Simulation summary

LDA gives PbBeF4 (space group Pnma, #62) (remark: doubtful: it includes the strain energy of another functional's geometry) a formation energy from the elements of -2.92 eV per atom.
PBE gives ordered Sn0.5Si1.5GeC (space group P3m1, #156) (remark: doubtful: it includes the strain energy of another functional's geometry) a formation energy from the elements of 0.23 eV per atom.
r²SCAN+rVV10 gives NbHfN2 (space group Cm, #8) (remark: doubtful: it includes the strain energy of another functional's geometry) a formation energy from the elements of -1.63 eV per atom.
PBE predicts that SnMgLi (space group P6_3/mmc, #194) has a formation energy from the elements of -0.24 eV per atom.
WC predicts that SnGaAg4Mn2 (space group R-3m, #166) (remark: doubtful: it includes the strain energy of another functional's geometry) has a formation energy from the elements of 0.14 eV per atom.
PBEsol predicts that CuAuCs6O2 (space group P-6m2, #187) has a formation energy from the elements of -0.60 eV per atom.
PET-OMat-S (machine-learned potential) gives AlLiS2 (space group R3m, #160) a formation energy from the elements of -1.16 eV per atom.
r2SCAN gives Cr2Te3 (space group P-31c) (remark: doubtful: it includes the strain energy of another functional's geometry) a formation energy from the elements of -0.44 eV per atom.
LDA predicts that fluorite-type Al2Cu (space group Fm-3m) has a formation energy from the elements of -0.22 eV per atom. Experiment gives Al2Cu (θ, I4/mcm) a formation enthalpy of -40.2 kJ/mol.
PBEsol predicts that NbLuO4 (space group P-4m2, #115) has a formation energy from the elements of -3.02 eV per atom.
PBE gives ordered MgPbAs1.5P0.5 (space group R3m, #160) (remark: doubtful: it includes the strain energy of another functional's geometry) a formation energy from the elements of -0.12 eV per atom.
PBE gives BNbC2 (space group P6_3mc, #186) a formation energy from the elements of 0.51 eV per atom.
revTPSS gives HfGeSi2O8 (space group P3m1) (remark: doubtful: it includes the strain energy of another functional's geometry) a formation energy from the elements of -2.59 eV per atom.
LDA gives GaRbSiO4 (space group P6_3, #173) (remark: doubtful: it includes the strain energy of another functional's geometry) a formation energy from the elements of -2.55 eV per atom.
RPBE predicts that TiMoC2 (space group R-3m) (remark: doubtful: it includes the strain energy of another functional's geometry) has a formation energy from the elements of -0.47 eV per atom.
PET-MAD-S 1.6 (machine-learned potential) gives ordered Sn0.5Ge0.5C2 (space group P3m1, #156) a formation energy from the elements of 1.14 eV per atom.